With hybrid DFT (HSE06), we obtain for cinnabar-type mercury(II) telluride ([11-20], [0001] shear strain component = +1.2%) a mean distance to the nearest neighbour of 2.696 Å, a shortest distance from Hg to its first shell of neighbours of 2.692 Å and a longest distance from Hg to its first shell of neighbours of 2.703 Å.

Calculations on BaAg2GeSSe3 (P1) (+2% uniaxial strain along [100], other dimensions held) with hybrid DFT (HSE06) yield a mean distance to the nearest neighbour of 2.507 Å, a shortest distance from S to its first shell of neighbours of 2.230 Å and a longest distance from S to its first shell of neighbours of 2.864 Å.

Calculations on ZrNiCuAl (#216) (ε_biax = +1.5% in the (001) plane, all other strains zero) with DFT (r2SCAN) yield a mean distance to the nearest neighbour of 2.685 Å, a shortest distance from Cu to its first shell of neighbours of 2.685 Å and a longest distance from Cu to its first shell of neighbours of 2.685 Å.

Calculations on Au3GaBi2 (I4/mmm) (on the lattice of Au3SnBi2) with DFT (r2SCAN) yield a mean distance to the nearest neighbour of 2.769 Å and a mean distance from the Ga site to its 6 nearest neighbours of 2.819 Å.

Calculations on Sb2Se2Te (#160) (+1% strain along [0001], no Poisson relaxation) with rev-vdW-DF2 yield a mean distance to the nearest neighbour of 2.935 Å, a shortest distance from Sb to its first shell of neighbours of 2.845 Å and a longest distance from Sb to its first shell of neighbours of 3.044 Å.

Calculations on ordered Sn0.5Ge0.5O (#129) (+2% strain along [100], no Poisson relaxation) with r2SCAN+rVV10 yield a mean distance to the nearest neighbour of 2.138 Å, a shortest distance from Sn to its first shell of neighbours of 2.193 Å and a longest distance from Sn to its first shell of neighbours of 2.204 Å.

Calculations on ordered AgIn0.5Ga0.5F3 (#12) (lattice fixed to that of Ag2AuGaF6) with DFT (r2SCAN) (remark: doubtful: two programs disagree under PBEsol) yield a mean distance to the nearest neighbour of 2.005 Å and a mean distance from the In site to its 2 nearest neighbours of 2.303 Å.

Calculations on Au3Si (#194) with DFT (r2SCAN) (remark: doubtful) yield a mean distance to the nearest neighbour of 2.758 Å, a lattice constant a of 5.527 Å and a lattice constant c of 5.250 Å.

With r2SCAN+rVV10, we obtain for PbC2O4 (C2/c) (on the lattice of SnC2O4) a mean distance to the nearest neighbour of 1.420 Å and a mean distance from the Pb site to its 4 nearest neighbours of 2.450 Å.

With DFT (r2SCAN), we obtain for Pd3Hg (#139) (lattice fixed to that of Pd3In) a mean distance to the nearest neighbour of 2.791 Å and a mean distance from the Hg site to its 12 nearest neighbours of 2.832 Å.

With DFT (r2SCAN), we obtain for ordered RbCuS0.5Se0.5 (#38) (lattice fixed to that of Cs2Cu2SSe) a mean distance to the nearest neighbour of 2.654 Å and a mean distance from the Rb site to its 9 nearest neighbours of 3.725 Å.

With DFT (r2SCAN), we obtain for Sn3O4 (tritin tetraoxide) (#55) (lattice fixed to that of Pb3O4) a mean distance to the nearest neighbour of 2.137 Å and a mean distance from the Sn site to its 6 nearest neighbours of 2.488 Å.

With DFT (r2SCAN), we obtain for La3AlO (#221) ([110], [001] shear strain component = +2.25%) a mean distance to the nearest neighbour of 2.723 Å, a shortest distance from Al to its first shell of neighbours of 3.535 Å and a longest distance from Al to its first shell of neighbours of 3.591 Å.

Calculations on Ni2AuIn (#123) (lattice fixed to that of Pd2AuIn) with DFT (r2SCAN) yield a mean distance to the nearest neighbour of 2.841 Å and a mean distance from the Ni site to its 12 nearest neighbours of 2.871 Å.

Calculations on CsVOBrCl3 (#1) (ε_biax = +2% in the (100) plane, all other strains zero) with DFT (r2SCAN) yield a mean distance to the nearest neighbour of 2.280 Å, a shortest distance from Cl to its first shell of neighbours of 2.254 Å and a longest distance from Cl to its first shell of neighbours of 2.295 Å.

Calculations on MgPtAgIn (#216) (lattice fixed to that of MgPtCuIn) with DFT (r2SCAN) yield a mean distance to the nearest neighbour of 2.763 Å and a mean distance from the Ag site to its 8 nearest neighbours of 2.763 Å.

Calculations on ordered ZrCuGa0.5Al0.5 (#187) (lattice fixed to that of Zr2Pt2GaAl) with DFT (r2SCAN) yield a mean distance to the nearest neighbour of 2.711 Å and a mean distance from the Cu site to its 11 nearest neighbours of 2.872 Å.

Calculations on β-trisilicon tetranitride ([0001], [1-100] shear strain component = +1.12%) with DFT (r2SCAN) yield a mean distance to the nearest neighbour of 1.732 Å, a shortest distance from N to its first shell of neighbours of 1.729 Å and a longest distance from N to its first shell of neighbours of 1.737 Å.

Calculations on Sc2ZrIn (#123) (ε_biax = +2% in the (001) plane, all other strains zero) with DFT (r2SCAN) yield a mean distance to the nearest neighbour of 3.158 Å, a shortest distance from Sc to its first shell of neighbours of 3.136 Å and a longest distance from Sc to its first shell of neighbours of 3.410 Å.

Calculations on Hf2ZrAg (P4/mmm) (on the lattice of Hf2NbAg) with DFT (r2SCAN) yield a mean distance to the nearest neighbour of 2.930 Å and a mean distance from the Zr site to its 8 nearest neighbours of 2.998 Å.

With DFT (r2SCAN), we obtain for ordered In1.5Al0.5AsBi (#156) (lattice fixed to that of In3AlAs2Sb2) a mean distance to the nearest neighbour of 2.644 Å and a mean distance from the Bi site to its 4 nearest neighbours of 2.807 Å.

With DFT (r2SCAN), we obtain for Al4PAs2Sb (P-42m) (on the lattice of Ga4PAs2Sb) a mean distance to the nearest neighbour of 2.447 Å and a mean distance from the Al site to its 4 nearest neighbours of 2.484 Å.

With DFT (r2SCAN), we obtain for Au3AgZn4 (#166) ([0001], [11-20] shear strain component = +2.25%) a mean distance to the nearest neighbour of 2.685 Å, a shortest distance from Zn to its first shell of neighbours of 2.672 Å and a longest distance from Zn to its first shell of neighbours of 3.179 Å.

With hybrid DFT (HSE06), we obtain for CdGa4P4Se (R3m) (+5.4% shear strain between [1-100] and [11-20]) a mean distance to the nearest neighbour of 2.380 Å, a shortest distance from Ga to its first shell of neighbours of 2.357 Å and a longest distance from Ga to its first shell of neighbours of 2.423 Å.

Calculations on W3Ge (#223) (lattice fixed to that of Cr3Ge) with DFT (r2SCAN) yield a mean distance to the nearest neighbour of 2.340 Å and a mean distance from the W site to its 14 nearest neighbours of 2.642 Å.

Calculations on Al4NPAs2 (#6) (lattice fixed to that of Ga4NPAs2) with DFT (r2SCAN) yield a mean distance to the nearest neighbour of 2.176 Å and a mean distance from the Al site to its first shell of neighbours of 2.202 Å.

With DFT (r2SCAN), we obtain for Cu2ScAlSe4 (#121) (ε_biax = +1.5% in the (001) plane, all other strains zero) a mean distance to the nearest neighbour of 2.452 Å, a shortest distance from Sc to its first shell of neighbours of 2.610 Å and a longest distance from Sc to its first shell of neighbours of 2.610 Å.

With DFT (r2SCAN), we obtain for MgZrCuAg (#216) (lattice fixed to that of MgZrAuAg) a mean distance to the nearest neighbour of 2.899 Å and a mean distance from the Cu site to its 8 nearest neighbours of 2.899 Å.

With DFT-PBEsol, we obtain for β-disodium disulfide (#194) (ε_biax = +3% in the (0001) plane, all other strains zero) a mean distance to the nearest neighbour of 2.547 Å, a shortest distance from S to its first shell of neighbours of 2.159 Å and a longest distance from S to its first shell of neighbours of 2.159 Å.

With DFT-PBEsol, we obtain for SnSi2Ge3 (#156) (ε_biax = -1.5% in the (0001) plane, all other strains zero) a mean distance to the nearest neighbour of 2.429 Å, a shortest distance from Si to its first shell of neighbours of 2.394 Å and a longest distance from Si to its first shell of neighbours of 2.579 Å.

Calculations on W2V2CN3 (Cmmm) (on the lattice of Ti2V2CN3) with DFT (r2SCAN) yield a mean distance to the nearest neighbour of 2.065 Å and a mean distance from the W site to its 6 nearest neighbours of 2.094 Å.

Calculations on TaRuAl (I4mm) (on the lattice of MoRuAl) with DFT (r2SCAN) yield a mean distance to the nearest neighbour of 2.570 Å and a mean distance from the Ta site to its 14 nearest neighbours of 2.840 Å.